Calculated properties

formula & space group & system & functional & remark & result \\
\hline
cubic perovskite SrFeO3 & Pm-3m & +1.5% biaxial strain in the (110) plane & SevenNet-0 (machine-learned potential) & - & frequency of the lowest Γ-point optical mode (negative values denote imaginary frequencies) 100.1 1/cm \\
Sr2GaO4 & No. 139 & on the lattice of Sr2AlO4 & SevenNet-0 (machine-learned potential) & without LO-TO splitting & highest optical phonon frequency at Γ 651 1/cm \\
La2YC3O9F3 & No. 38 & - & DFT (r2SCAN) & doubtful: the cell and its end members may not have kept one structure & mixing energy relative to LaCO3F and YCO3F in the P-62m structure 7.226 meV per atom \\
α-V2O5 & Pmmn & -1.5% biaxial strain in the (100) plane & DFT (r2SCAN) & - & E_strain 2.154 meV per atom; mean in-plane stress σ∥ (positive = tensile) -1.876 GPa \\